Computed values

Be1 Ge1 Li1 Na1 Se4 [I-4, No. 82] by vdW-DF3-opt2 (remark: doubtful: the cell and its end members may not have kept one structure) -> ΔH_mix relative to Na₂BeGeSe₄ (I-4) and Li₂BeGeSe₄ (I-4) 12.81 meV/atom